r2SCAN run on LaPd7O12 (Im-3, No. 204) finished: orbital-resolved DOS at E_F for La 5d (eV⁻¹ per La atom) = 0.034, orbital-resolved DOS at E_F for La 4f (eV⁻¹ per La atom) = 0.010, orbital-resolved DOS at E_F for Pd 4d (eV⁻¹ per Pd atom) = 0.59, orbital-resolved DOS at E_F for O 2p (eV⁻¹ per O atom) = 0.26